Calculated properties

InGaTe2 (space group I222) (at 2 GPa) was studied in r2SCAN meta-GGA, where its V/N equals 28.9 Å³ per atom. the In-Pb compound InPb (space group R-3m, no. 166) was studied in PET-OMat-S (machine-learned potential), where its V/N equals 30.0 Å³ per atom.